Calculated properties

Task: estimate the PBEsol + SOC result for Pt$_{5}$InSi (space group P4/mmm, No. 123).
Answer: energy below which phonons contribute half of the electrical resistivity at 77 K 9.9 meV

Q: What does DFT (r2SCAN) give for ThSi2-type BaGe2 (space group I41/amd)?
A: The energy below which phonons contribute half of the electrical resistivity at 77 K is 9.2 meV.

Task: estimate the PBEsol + SOC result for La$_{3}$Mg$_{3}$Pt$_{2}$Cu (space group P$\bar{6}$2m, No. 189).
Answer: energy below which phonons contribute half of the electrical resistivity at 77 K 9.9 meV

Task: estimate the DFT (r2SCAN) result for Cu$_{8}$Si (space group I4/mmm, No. 139).
Answer: energy below which phonons contribute half of the electrical resistivity at 77 K 15 meV

Task: estimate the DFT (r2SCAN) result for Zr$_{2}$NiAsP (space group P6$_{3}$/mmc, No. 194).
Answer: energy below which phonons contribute half of the electrical resistivity at 77 K 15 meV

Task: estimate the PBEsol + SOC result for Ti$_{7}$TaC$_{8}$ (space group Fm$\bar{3}$m, No. 225).
Answer: energy below which phonons contribute half of the electrical resistivity at 77 K 20 meV

Q: What does DFT (r2SCAN) give for YAlSi (space group Cmcm, No. 63)?
A: The energy below which phonons contribute half of the electrical resistivity at 77 K is 18 meV.

Task: estimate the DFT (r2SCAN) result for Zr$_{5}$SiSb$_{3}$ (space group P6$_{3}$/mcm, No. 193).
Answer: energy below which phonons contribute half of the electrical resistivity at 77 K 15 meV

Task: estimate the DFT (r2SCAN) result for La$_{10}$Sn$_{4}$O$_{3}$ (space group I4/mmm, No. 139).
Answer: energy below which phonons contribute half of the electrical resistivity at 77 K 9.2 meV

Q: What does DFT (r2SCAN) give for L12 VRh$_{3}$?
A: The energy below which phonons contribute half of the electrical resistivity at 77 K is 19 meV.

Q: What does DFT (r2SCAN) give for La$_{4}$SiSe$_{2}$S (space group P2/m, No. 10)?
A: The energy below which phonons contribute half of the electrical resistivity at 77 K is 13 meV.

Q: What does PBEsol + SOC give for Ge$_{5}$Te$_{6}$ (space group R$\bar{3}$m, No. 166)?
A: The energy below which phonons contribute half of the electrical resistivity at 77 K is 8.4 meV.

Task: estimate the DFT (r2SCAN) result for LaPdAg$_{2}$ (space group Cmcm, No. 63).
Answer: energy below which phonons contribute half of the electrical resistivity at 77 K 8.2 meV

Task: estimate the DFT (r2SCAN) result for LaZr$_{2}$Pd$_{9}$ (space group P4/mmm, No. 123).
Answer: energy below which phonons contribute half of the electrical resistivity at 77 K 15 meV

Task: estimate the DFT (r2SCAN) result for CaCu5-type NdPt$_{5}$.
Answer: energy below which phonons contribute half of the electrical resistivity at 77 K 8.3 meV

Task: estimate the PBEsol + SOC result for Sc$_{5}$Sb$_{4}$Te (space group I4/m, No. 87).
Answer: energy below which phonons contribute half of the electrical resistivity at 77 K 13 meV